{"formula": "ScBeLa3S7", "sg": "P6_3, No. 173", "xc": "r2SCAN", "elastic tensor component C11 [GPa]": 106, "elastic tensor component C12 [GPa]": 34.5, "elastic tensor component C13 [GPa]": 37.3, "elastic tensor component C33 [GPa]": 85.1, "elastic tensor component C44 [GPa]": 32.5}
{"formula": "Sn2AuZr6", "sg": "P-62m, No. 189", "xc": "r2SCAN", "elastic tensor component C11 [GPa]": 195, "elastic tensor component C12 [GPa]": 78.4, "elastic tensor component C13 [GPa]": 93.6, "elastic tensor component C33 [GPa]": 139, "elastic tensor component C44 [GPa]": 71.2}
{"formula": "YKSiS4", "sg": "P2_1, No. 4", "xc": "r2SCAN", "elastic tensor component C46 [GPa]": -0.3}
{"formula": "Sn4Cu4Tm3", "sg": "C2/m, No. 12", "xc": "r2SCAN", "elastic tensor component C11 [GPa]": 173, "elastic tensor component C12 [GPa]": 45.6, "elastic tensor component C13 [GPa]": 53.0, "elastic tensor component C22 [GPa]": 170, "elastic tensor component C23 [GPa]": 74.3, "elastic tensor component C33 [GPa]": 156}
{"formula": "Al3Ag2NiZrSc2", "sg": "Amm2, No. 38", "xc": "r2SCAN", "elastic tensor component C11 [GPa]": 144, "elastic tensor component C12 [GPa]": 90.7, "elastic tensor component C13 [GPa]": 92.1, "elastic tensor component C22 [GPa]": 164, "elastic tensor component C23 [GPa]": 72.0, "elastic tensor component C33 [GPa]": 163}
{"formula": "Mg4Ca3Ge4", "sg": "Immm, No. 71", "xc": "r2SCAN", "elastic tensor component C11 [GPa]": 108, "elastic tensor component C12 [GPa]": 39.9, "elastic tensor component C13 [GPa]": 15.1, "elastic tensor component C22 [GPa]": 84.4, "elastic tensor component C23 [GPa]": 24.5, "elastic tensor component C33 [GPa]": 125}
{"formula": "Y6AsP3S2", "sg": "C2/m, No. 12", "xc": "r2SCAN", "elastic tensor component C46 [GPa]": -9.0}
{"formula": "ZnRh2Sc", "sg": "P4/mmm, No. 123", "xc": "r2SCAN", "elastic tensor component C11 [GPa]": 250, "elastic tensor component C12 [GPa]": 117, "elastic tensor component C13 [GPa]": 138, "elastic tensor component C33 [GPa]": 231, "elastic tensor component C44 [GPa]": 80.8, "elastic tensor component C66 [GPa]": 74.7}
{"formula": "Au2RhLa2", "sg": "C2/m, No. 12", "xc": "r2SCAN", "elastic tensor component C44 [GPa]": 16.3, "elastic tensor component C55 [GPa]": 30.5, "elastic tensor component C66 [GPa]": 12.9, "elastic tensor component C15 [GPa]": 7.8, "elastic tensor component C25 [GPa]": 8.6, "elastic tensor component C35 [GPa]": 7.6}
{"formula": "C8H4Br6", "sg": "C2/c, No. 15", "xc": "r²SCAN+rVV10", "elastic tensor component C11 [GPa]": 19.0, "elastic tensor component C12 [GPa]": 9.1, "elastic tensor component C13 [GPa]": 7.4, "elastic tensor component C22 [GPa]": 15.1, "elastic tensor component C23 [GPa]": 12.0, "elastic tensor component C33 [GPa]": 17.7}
{"formula": "Al2Zn3Te6", "sg": "R3, No. 146", "xc": "r²SCAN+rVV10", "elastic tensor component C15 [GPa]": -0.3}
{"formula": "Y4SrS5", "sg": "C2/m, No. 12", "xc": "r2SCAN", "elastic tensor component C44 [GPa]": 43.7, "elastic tensor component C55 [GPa]": 59.1, "elastic tensor component C66 [GPa]": 82.2, "elastic tensor component C15 [GPa]": -9.9, "elastic tensor component C25 [GPa]": -22.3, "elastic tensor component C35 [GPa]": 29.2}
{"formula": "V2MnTeO7", "sg": "P-1, No. 2", "xc": "r²SCAN+U", "elastic tensor component C44 [GPa]": 20.7, "elastic tensor component C55 [GPa]": 24.7, "elastic tensor component C66 [GPa]": 58.1, "elastic tensor component C14 [GPa]": -0.9, "elastic tensor component C15 [GPa]": 1.5, "elastic tensor component C16 [GPa]": 1.1}
{"formula": "Y2P4O13", "sg": "C222_1, No. 20", "xc": "r2SCAN", "elastic tensor component C44 [GPa]": 29.8, "elastic tensor component C55 [GPa]": 42.7, "elastic tensor component C66 [GPa]": 17.2}
{"formula": "Sr8As5S", "sg": "I-4", "xc": "r²SCAN+rVV10", "elastic tensor component C16 [GPa]": -2.6}
{"formula": "gamma-sodium tetrafluoroberyllate", "xc": "r2SCAN", "elastic tensor component C44 [GPa]": 29.8, "elastic tensor component C55 [GPa]": 27.8, "elastic tensor component C66 [GPa]": 20.5}
{"formula": "CaY4Pd5", "sg": "P4/mmm", "xc": "r2SCAN", "elastic tensor component C11 [GPa]": 133, "elastic tensor component C12 [GPa]": 59.8, "elastic tensor component C13 [GPa]": 56.8, "elastic tensor component C33 [GPa]": 133, "elastic tensor component C44 [GPa]": 27.8, "elastic tensor component C66 [GPa]": 30.9}
{"formula": "In2Sr5As6", "sg": "Pbam, No. 55", "xc": "r²SCAN+rVV10", "elastic tensor component C11 [GPa]": 98.9, "elastic tensor component C12 [GPa]": 19.9, "elastic tensor component C13 [GPa]": 22.9, "elastic tensor component C22 [GPa]": 87.4, "elastic tensor component C23 [GPa]": 30.4, "elastic tensor component C33 [GPa]": 98.9}
{"formula": "AgF", "sg": "P63/mmc", "xc": "r2SCAN", "elastic tensor component C11 [GPa]": 73.5, "elastic tensor component C12 [GPa]": 58.7, "elastic tensor component C13 [GPa]": 82.9, "elastic tensor component C33 [GPa]": 157, "elastic tensor component C44 [GPa]": 15.6}
{"formula": "CrVO4-type InPO4", "sg": "Cmcm", "xc": "r2SCAN", "elastic tensor component C11 [GPa]": 264, "elastic tensor component C12 [GPa]": 68.5, "elastic tensor component C13 [GPa]": 87.5, "elastic tensor component C22 [GPa]": 129, "elastic tensor component C23 [GPa]": 48.8, "elastic tensor component C33 [GPa]": 165}
{"formula": "InZnSrBa", "sg": "F-43m, No. 216", "xc": "r2SCAN", "elastic tensor component C11 [GPa]": 38.2, "elastic tensor component C12 [GPa]": 20.2, "elastic tensor component C44 [GPa]": 21.8}
{"formula": "β-copper niobate", "xc": "r2SCAN", "elastic tensor component C11 [GPa]": 211, "elastic tensor component C12 [GPa]": 114, "elastic tensor component C13 [GPa]": 76.6, "elastic tensor component C22 [GPa]": 271, "elastic tensor component C23 [GPa]": 74.7, "elastic tensor component C33 [GPa]": 196}
{"formula": "GaInZnSc", "sg": "Pmmm, No. 47", "xc": "r2SCAN", "elastic tensor component C44 [GPa]": 59.8, "elastic tensor component C55 [GPa]": 58.2, "elastic tensor component C66 [GPa]": 55.7}
{"formula": "Sn2Se3S", "sg": "Pmn2_1, No. 31", "xc": "r²SCAN+rVV10", "elastic tensor component C44 [GPa]": 9.9, "elastic tensor component C55 [GPa]": 9.7, "elastic tensor component C66 [GPa]": 42.2}